DFT results

crystal; space group; case; theory; remark; surface energy [J/m²]
CsCu5Se3; Pmma; (100) surface, 19.8 Å film; DFT-r2SCAN; -; 0.45
GePdY2; P2_1/m; (001)-oriented surface, film 14.5 angstroms in thickness; r2SCAN+SOC; doubtful: it includes the strain energy of another functional's geometry; 1.31
Cl4KTl; I4_1/a; (001)-oriented surface, film 11.3 angstroms in thickness; WC; -; 0.09
cadmium metastannate; Pnma; (100)-oriented surface, film 5.6 angstroms in thickness; HSEsol; doubtful: it includes the strain energy of another functional's geometry; 1.23
IrSSb; Pca2_1; (010)-oriented surface, film 18.1 angstroms in thickness; DFT-r2SCAN; -; 1.61
RbAgF2; R-3m; (10-10) surface, 5.9 Å film; DFT-PBEsol; -; 0.18
Ga3NP2; Imm2; (010)-oriented surface, film 10.9 angstroms in thickness; DFT-HSE06; -; 0.84
AlIrLa; Pnma; (010)-oriented surface, film 8.5 angstroms in thickness; DFT-PBEsol; -; 1.33
Cu2In; Cmcm; (001)-oriented surface, film 8.5 angstroms in thickness; DFT-r2SCAN; -; 1.03
Pt2TiZn2; C2/m; (110)-oriented surface, film 9.8 angstroms in thickness; r2SCAN+SOC; doubtful: it includes the strain energy of another functional's geometry; 2.07
PdRh4Ta5; P4/mmm; (101)-oriented surface, film 5.6 angstroms in thickness; vdW-DF-C09; doubtful: it includes the strain energy of another functional's geometry; 3.19
AuCs2O4Pd; Amm2; (010)-oriented surface, film 7.8 angstroms in thickness; BLYP; doubtful: it includes the strain energy of another functional's geometry; 0.17
cobalt phosphoselenide; P2_1/c; (100)-oriented surface, film 16.6 angstroms in thickness; r2SCAN+rVV10; -; 0.86
Al2Pt3ZnZr3; Amm2; (010)-oriented surface, film 12.2 angstroms in thickness; DFT-r2SCAN; -; 2.14
pyroxene CoGe2O6Sr; -; (001)-oriented surface, film 7.9 angstroms in thickness; DFT-HSE06; -; 0.80
CsI3Zn; C2/m; (001)-oriented surface, film 12.3 angstroms in thickness; HSEsol; doubtful: it includes the strain energy of another functional's geometry; 0.04